Calculated properties

formula & symmetry & method & remark & enthalpy of formation [eV atom⁻¹] \\
\hline
C5H8NO3PTe & P21/c & DFT (LDA) & doubtful: it includes the strain energy of another functional's geometry & -0.60 \\
PtCu5In4 & P3m1 & WC & doubtful: it includes the strain energy of another functional's geometry & 0.19 \\